| formula | system | functional | remark | result |
|---|---|---|---|---|
| gaseous Cu(acac)(C2Me2) | name: (acetylacetonato)(2-butyne)copper | B2GP-PLYP-D3(BJ)//ωB97X-D3(BJ) | not checked against measurements; the double hybrid and the other functionals disagree | adiabatic ionisation energy 8.03 eV |
| gaseous MnCp(CO)2(OH2) | name: aquadicarbonyl(cyclopentadienyl)manganese | ωB97M-V//ωB97X-D3(BJ) | not checked against measurements; the double hybrid and the other functionals disagree | adiabatic ionisation energy 6.11 eV; AEA to a weakly bound anionic complex of fragments 1.06 eV |